Simulation summary

BaEu2Mn2O7 (barium europium manganese oxide) (space group Cmcm) by r2SCAN+U => mean Bader effective charge QB of Ba 1.57 e, mean Bader effective charge QB of Eu 1.92 e, mean Bader effective charge QB of Mn 1.85 e, mean Bader effective charge QB of O -1.30 e
Ca-La-Ag compound CaLaAg4 (space group Imm2) by r2SCAN meta-GGA => mean Bader effective charge QB of Ca 1.40 e, mean Bader effective charge QB of La 1.47 e, mean Bader effective charge QB of Ag -0.72 e